DFT results

Within PET-OMat-S (machine-learned potential), HfIrSn (#62) is found to have an enthalpy of formation of -0.52 eV/atom.

Fe2NiZnP (#123) was studied in GGA-PBEsol (remark: not the ground state), where its enthalpy of formation equals 0.21 eV/atom.

Within HSE, ZrTiSnS6 (#156) (remark: doubtful: it includes the strain energy of another functional's geometry) is found to have an enthalpy of formation of -1.16 eV/atom.

Within PET-MAD-S 1.6+D3(BJ) (machine-learned potential), Na4ZnP2 (#166) is found to have an enthalpy of formation of -0.52 eV/atom.

RbIF6 (#166) was studied in PET-MAD-S 1.6 (machine-learned potential), where its enthalpy of formation equals -2.06 eV/atom.

Pb3Mg5S8 (P3m1) was studied in r²SCAN, where its enthalpy of formation equals -1.18 eV/atom.

Within r²SCAN, Sc3AlIn2F14 (Imm2) is found to have an enthalpy of formation of -3.64 eV/atom.

Within r2SCAN+rVV10, Ti5Ni4Al (#123) is found to have an enthalpy of formation of -0.35 eV/atom.

Within PET-OMat-S (machine-learned potential), Sr3NbN3 (#63) is found to have an enthalpy of formation of -0.90 eV/atom.

Experimentally, MgO2 (Pa-3) has a formation enthalpy of -622 kJ/mol (298 K). Within GGA-PBEsol, MgO2 (#205) is found to have an enthalpy of formation of -1.82 eV/atom.

Within MACE-MPA-0 (machine-learned potential), NpFe2 (#227) is found to have an enthalpy of formation of 0.01 eV/atom.

SnPb5Se5Te (#156) was studied in r²SCAN, where its enthalpy of formation equals -0.60 eV/atom.

Within r²SCAN, In4Sb3Se (#65) is found to have an enthalpy of formation of -0.18 eV/atom.

Hf2TiVO8 (#25) was studied in GGA-PBEsol, where its enthalpy of formation equals -3.18 eV/atom.

NdGa2Sb (#123) was studied in GGA-PBEsol, where its enthalpy of formation equals -0.62 eV/atom.

Within BEEF-vdW, CdCu4S5 (I-4) is found to have an enthalpy of formation of -0.27 eV/atom.

Within SevenNet-l3i5 (machine-learned potential), K2NaZrOF5 (#107) is found to have an enthalpy of formation of -3.12 eV/atom.

Within PET-OMat-S (machine-learned potential), Rh2Cu2Zn (#166) is found to have an enthalpy of formation of 0.00 eV/atom.

Within MACE-MPA-0 (machine-learned potential), Ru3Ni2Co2 (R-3m) is found to have an enthalpy of formation of 0.15 eV/atom.

Within MACE-MPA-0 (machine-learned potential), Sr2CdPBi (#11) is found to have an enthalpy of formation of -0.79 eV/atom.

Fe4CoPdAu2 (#139) was studied in GGA-PBEsol, where its enthalpy of formation equals 0.11 eV/atom.

SrCd2Pt (#63) was studied in r²SCAN, where its enthalpy of formation equals -0.61 eV/atom.

Within GGA-PBEsol, Zn2HgSSe2 (#36) is found to have an enthalpy of formation of -0.52 eV/atom.

YZn2Al (P63/mmc) was studied in BLYP, where its enthalpy of formation equals -0.41 eV/atom.